Calculated properties

compound	space group	system	functional	remark	result	experiment
TiNb2CN2	Imm2	-	GGA-PBEsol	-	electronic DOS in a window of about ±0.2 eV centered on the Fermi energy 0.347 states/eV per atom	-
MgZnHg6SeSTe6	R3m	+1.5% (0001) biaxial strain	GGA-PBEsol	-	V/N 32.0 Å³/atom	-
CoNi2Cu2	R-3m	-	revPBE	-	V/N 11.5 Å³/atom	-
MgZnO2	Cm	+4.5% uniaxial strain along [010], other dimensions held	GGA-PBE	-	theoretical Eg 1.64 eV	Mg0.5Zn0.5O (alloy): band gap = 4.5 eV (film, metastable solid solution)
Mg3Na2P2S	P4/mmm	-	GGA-PBEsol	without LO-TO splitting	top zone-centre optical mode 400 1/cm	-
In4Ga2P3As3	Cm	+1.5% (001) biaxial strain	GGA-PBE	-	theoretical Eg 0.28 eV	-
CdZnS2	P3m1	uniaxial strain ε = +1% along [0001]	GGA-PBEsol	-	hole conductivity effective mass (directional harmonic mean) 0.431 m_0; strain energy per atom 0.616 meV atom⁻¹; uniaxial stress (tension positive) 0.989 GPa	-
buetschliite (K2CaC2O6)	-	-	GGA-PBEsol	-	theoretical Eg 4.40 eV	-
Co2HfSi2	I4/mmm	-	MS2	-	electronic DOS in a window of about ±0.2 eV centered on the Fermi energy 0.378 states/eV per atom	-
SiC2	P-3m1	+0.5% (0001) biaxial strain	optB86b-vdW	-	strain energy per atom 0.777 meV atom⁻¹; half-trace of the in-plane stress tensor (compression negative) 2.753 GPa	-
Au3Cu5Sn8	Pm	-	MACE-MPA-0 (machine-learned potential)	-	V/N 21.1 Å³/atom	-
Sc2TlP3	P-6m2	under 5 GPa	r2SCAN+rVV10	doubtful	electronic DOS in a window of about ±0.2 eV centered on the Fermi energy 0.244 states/eV per atom	-
LaIr3GeSi	P6/mmm	-1.5% biaxial strain in the (0001) plane	PET-OMat-S (machine-learned potential)	-	V/N 17.2 Å³/atom	-
HfTi4N5	Immm	+2.4% shear strain between [010] and [001]	GFN1-xTB (tight binding)	-	strain energy per atom 1.681 meV atom⁻¹; shear stress 2.390 GPa	-
In4Te2SeS	P3m1	uniaxial strain ε = -1% along [11-20]	PET-OMat-S+D3(BJ) (machine-learned potential)	-	V/N 31.4 Å³/atom	-
alpha-Bi	-	-	vdW-DF	-	lowest ω_opt(Γ) (< 0 if imaginary) 90.07 1/cm	-